Calculated properties

| Crystal | Symmetry | Method | Result |
|---|---|---|---|
| Cu$_{10}$YLa | Pmmm, no. 47 | DFT (r2SCAN) | interband part of Im ε(ω) at a photon energy of 0.5 eV 98; interband part of Im ε(ω) at a photon energy of 0.75 eV 62; interband part of Im ε(ω) at a photon energy of 1 eV 33; interband part of Im ε(ω) at a photon energy of 1.25 eV 20; interband part of Im ε(ω) at a photon energy of 1.5 eV 13; interband part of Im ε(ω) at a photon energy of 2 eV 8.7 |
| SnAl$_{4}$Y | F-43m, no. 216 | DFT (r2SCAN) | interband part of Im ε(ω) at a photon energy of 3 eV 16; interband part of Im ε(ω) at a photon energy of 5 eV 4.6 |
| Bi$_{4}$Ag$_{4}$Ca$_{3}$ | Immm, no. 71 | r2SCAN+rVV10 | interband part of Im ε(ω) at a photon energy of 3 eV 22; interband part of Im ε(ω) at a photon energy of 5 eV 5.3 |
| Y3Ir3Al | Cmcm | DFT (r2SCAN) | interband part of Im ε(ω) at a photon energy of 0.5 eV 63; interband part of Im ε(ω) at a photon energy of 0.75 eV 48; interband part of Im ε(ω) at a photon energy of 1 eV 36; interband part of Im ε(ω) at a photon energy of 1.25 eV 26; interband part of Im ε(ω) at a photon energy of 1.5 eV 23; interband part of Im ε(ω) at a photon energy of 2 eV 16 |
| Pd$_{8}$GeAs$_{2}$ | C2/m, no. 12 | DFT (r2SCAN) | interband part of Im ε(ω) at a photon energy of 3 eV 11; interband part of Im ε(ω) at a photon energy of 5 eV 7.0 |
| YbFe2P2 | I4/mmm | DFT (r2SCAN) | interband part of Im ε(ω) at a photon energy of 0.5 eV 48; interband part of Im ε(ω) at a photon energy of 0.75 eV 31; interband part of Im ε(ω) at a photon energy of 1 eV 24; interband part of Im ε(ω) at a photon energy of 1.25 eV 22; interband part of Im ε(ω) at a photon energy of 1.5 eV 17; interband part of Im ε(ω) at a photon energy of 2 eV 15 |
| Sn$_{2}$Ag$_{6}$Ca | P4/mmm, no. 123 | DFT (r2SCAN) | interband part of Im ε(ω) at a photon energy of 3 eV 8.6; interband part of Im ε(ω) at a photon energy of 5 eV 4.3 |
| Ru$_{2}$NbMg | P4/mmm, no. 123 | DFT (r2SCAN) | interband part of Im ε(ω) at a photon energy of 3 eV 18; interband part of Im ε(ω) at a photon energy of 5 eV 11 |
| ThAc$_{4}$P$_{5}$ | I4/m, no. 87 | r2SCAN+rVV10 | interband part of Im ε(ω) at a photon energy of 3 eV 5.6; interband part of Im ε(ω) at a photon energy of 5 eV 9.1 |
| NiCaGe$_{2}$ | Immm, no. 71 | DFT (r2SCAN) | interband part of Im ε(ω) at a photon energy of 3 eV 13; interband part of Im ε(ω) at a photon energy of 5 eV 8.4 |
| PtAgO$_{3}$ | Fd-3m, no. 227 | DFT (r2SCAN) | interband part of Im ε(ω) at a photon energy of 3 eV 6.6; interband part of Im ε(ω) at a photon energy of 5 eV 8.7 |
| ZnAuAg$_{6}$Ba$_{2}$ | C2/m, no. 12 | DFT (r2SCAN) | interband part of Im ε(ω) at a photon energy of 0.5 eV 72; interband part of Im ε(ω) at a photon energy of 0.75 eV 43; interband part of Im ε(ω) at a photon energy of 1 eV 36; interband part of Im ε(ω) at a photon energy of 1.25 eV 28; interband part of Im ε(ω) at a photon energy of 1.5 eV 19; interband part of Im ε(ω) at a photon energy of 2 eV 10 |